Compound, Space group, Method, Result
elpasolite cesium sodium indium chloride, -, r²SCAN with spin–orbit coupling, Δ_SO 0.066 eV; VB spin splitting 0.00 meV; valence-band spin-splitting coefficient α 0.00 eV Å; conduction-electron spin splitting 0.00 meV; conduction band spin splitting parameter α_c 0.00 eV Å
PuOs3B2, "P6/mmm, hexagonal", DFT (r2SCAN), wavelength at the reflectance minimum 480 nm; dip reflectance 42 %
Th2N2Po, "I4/mmm, tetragonal", DFT (r2SCAN), energy spacing of the two uppermost valence bands 0.00 eV
BaCdSbCl, "P4/nmm, tetragonal", r²SCAN+rVV10, shortest Cd–Sb distance 2.97 angstrom; shortest Ba–Cl distance 3.07 angstrom
BaAg4Te3, "P4/mmm, tetragonal", hybrid DFT (HSE06), calculated bandgap energy 0.84 eV
RaAmF5, C2/c, DFT (r2SCAN), effective mass of conduction electrons along a direction inclined 2° to the reciprocal lattice vector a* 33 m_e
Bi4Co6O19, "R3, rhombohedral", r²SCAN+U, DOS(E_F) 0.21 per eV per atom
Nb4Rh5Zn, P4/mmm, DFT (r2SCAN), "intraband plasma frequency 6.24 eV; rms band velocity at the Fermi level 5.44 ×10⁵ m/s; ρ_0λ product 7.26 ×10⁻¹⁶ Ω m²; lowest plasma frequency ω_p 5.43 eV; ω_p,max 6.60 eV; product of bulk resistivity and mean free path (ρ_0λ) along the optimal axis 6.39 ×10⁻¹⁶ Ω m²"